Simulation summary

1. TiNbCN (space group R3m): r²SCAN E_f -1.22 eV atom⁻¹
2. Mn2Fe2O5 (space group Cmcm, no. 63): r²SCAN E_f -1.77 eV atom⁻¹
3. NbS4 (space group P-1, no. 2), ISPIN = 1: HSEsol E_f -0.77 eV atom⁻¹
4. ZrPd3Si3 (space group Cmcm, no. 63): r²SCAN E_f -0.73 eV atom⁻¹
5. EuYbPCl (space group R-3m, no. 166): r²SCAN E_f -1.92 eV atom⁻¹
6. Pm3Ta2N6 (space group I4/mmm, no. 139): r²SCAN E_f -1.60 eV atom⁻¹
7. Ba2Cu(PO4)2 (space group C2/m, no. 12): HSE06 E_f -2.60 eV atom⁻¹
8. CrAt3 (space group P6_3/mcm, no. 193): r2SCAN+rVV10 E_f -0.38 eV atom⁻¹